{"compound": "amorphous InGaZnO4 (cooled at 270 K/ps)", "system": "Zn atom (bonded to 4 O; 2.36 Å from the defect) at interstitial H (charge +1; as a hydroxyl; nearest metals Zn at 2.4 Å, Zn at 2.5 Å, Zn at 2.6 Å, Ga at 2.6 Å and In at 2.6 Å)", "method": "r2SCAN meta-GGA", "remark": "such values missed their lab check; a learned potential made the glass", "⁶⁷Zn quadrupolar coupling constant C_Q [MHz]": -27.4, "asymmetry parameter of the nuclear quadrupole interaction": 0.88}